Task: estimate the r2SCAN result for Ti at the Σ13 (31-40)[0001] symmetric tilt grain boundary in hcp Ru (substituting for Ru 2.5 Å from the boundary plane, one solute atom per 0.83 nm²) (remark: this method missed its lab check).
Answer: ΔE_seg (bulk Ru substitutional reference, negative = exothermic segregation) -0.46 eV